According to WC, Zr₃Si₃N₈ [P6̄] has a calculated E_gap of 2.03 eV. At the LDA level, Ga2InAl2N5 [R3m] (-2% biaxial strain in the (0001) plane) shows a calculated E_gap of 1.81 eV. According to PBE, In₃N₂P [Cm] (+3.6% [001]/[010] shear strain) has a calculated E_gap of 0.00 eV. At the r2SCAN level, vanadium ditelluride (VTe₂) [Pa3̄] shows a calculated E_gap of 0.53 eV. At the rVV10 level, SnSi₂C₃ [P3m1] (using the GeSi₂C₃ cell parameters) shows a calculated E_gap of 0.65 eV. At the PBEsol level, HfZrV₂Si₂Ge₂ [Pmm2] (-0.75% [001] uniaxial strain) shows a calculated E_gap of 0.00 eV. At the optB88-vdW level, MoReS₂Se₂ [R3m] shows a calculated E_gap of 0.00 eV. According to B3LYP, MgAlSe₂I [P2/m] has a calculated E_gap of 2.39 eV. According to HSE06, a 2D slab of indium monotelluride (InTe) (strained +2% along both in-plane axes) has a calculated E_gap of 1.61 eV. According to HSE06+D3(BJ), Ga₅P₂As₂Sb [I4̄m2] (using the In₅P₂As₂Sb cell parameters) has a calculated E_gap of 0.00 eV. According to PBEsol, Mg₂GeSiN₄ [P2₁] has a calculated E_gap of 3.42 eV. According to GW (G₀W₀@PBE), tetragonal SiS2 [I-42d] has a calculated E_gap of 4.08 eV.